Simulation summary

r²SCAN predicts that Sb on the B site in Al$_{7}$BN$_{8}$ (Cm) (alloy with an ordered atomic arrangement) (remark: this charge state isn't settled) has a Q$_{Bader}$(Sb), q = -4 of -0.75 e.
r²SCAN predicts that Sb on the Ta site in tantalum(V) nitride (Cmcm) (8f site, 6-fold N coordination, ⟨d⟩ = 2.09 Å) has a Q$_{Bader}$(Sb), q = 0 of 2.67 e.
r²SCAN predicts that Sb on the Ba site in tetragonal perovskite barium titanate (remark: the perfect host is probably unstable at 0 K) has a Q$_{Bader}$(Sb), q = +3 of 2.82 e and a Q$_{Bader}$(Sb), q = +1 of 1.97 e.
r2SCAN+rVV10 predicts that Sb on the P site in ordered InAs$_{0.25}$P$_{0.75}$ (P$\bar{4}$3m) (alloy with an ordered atomic arrangement) has a Q$_{Bader}$(Sb), q = 0 of -0.57 e.
r2SCAN+rVV10 gives Sb on Te's site in 2H-MoTe2 (P63/mmc) a Q$_{Bader}$(Sb), q = -1 of -0.19 e.
r²SCAN gives Sb on the Hf site in ordered Hf$_{0.5}$Zr$_{0.5}$O$_{2}$ (Cmmm) a Q$_{Bader}$(Sb), q = +1 of 3.10 e and a Q$_{Bader}$(Sb), q = -1 of 2.09 e.
r²SCAN predicts that Sb on C's site in 4H-SiC (P63mc) (on the 2b site with 4 Si neighbours at a mean 1.88 Å) has a Q$_{Bader}$(Sb), q = +1 of -1.68 e and a Q$_{Bader}$(Sb), q = 0 of -1.66 e.
r²SCAN predicts that Sb on the Si site in ordered Ge$_{0.25}$Si$_{0.75}$ (P$\bar{4}$m2) (ordered alloy, Wyckoff 2g, site coordination 2 Si + 2 Ge, d$_{avg}$ = 2.38 Å) (remark: may be far off, from a poor partition) has a Q$_{Bader}$(Sb), q = +1 of -0.19 e.
r²SCAN predicts that Sb on In's site in InAl7N8 (Cm) (an ordered alloy) has a Q$_{Bader}$(Sb), q = +2 of 2.36 e, a Q$_{Bader}$(Sb), q = +1 of 1.85 e and a Q$_{Bader}$(Sb), q = 0 of 1.47 e.
r2SCAN+rVV10 gives Sb on the In site in indium arsenide a Q$_{Bader}$(Sb), q = +2 of 0.61 e.
r²SCAN predicts that Sb on Ge's site in diamond-cubic Ge (Fd-3m) has a Q$_{Bader}$(Sb), q = +1 of 0.00 e.